anatase-type ZrO2
functional: PBEsol
remark: without LO-TO splitting
highest optical phonon frequency at Γ: 616 cm-1
experiment: ZrO2 (monoclinic, P21/c): highest zone-centre phonon 757 cm⁻¹ (highest Raman-active mode, Raman spectroscopy)